Calculations on InBiSe₂ (space group #160) with optB88-vdW (remark: without LO-TO splitting) yield a highest zone-center phonon frequency of 143 cm-1.
Calculations on Fr₄Au₄Se₃S (space group #44) (at p = 1.5 GPa) with PBEsol (remark: without LO-TO splitting) yield a highest zone-center phonon frequency of 335 cm-1.
Calculations on RhAg₂Zn₄ (space group #139) with LDA (remark: doubtful: it includes the strain energy of another functional's geometry) yield a formation energy of -0.13 eV/atom.
With HSE06, we obtain for LiInSe2 (space group P-4m2) (on the lattice of LiGaSe2) a computed band gap of 2.54 eV. Measurements on unstrained LiInSe2 (orthorhombic, Pna21) find a band gap of 2.86 eV (direct).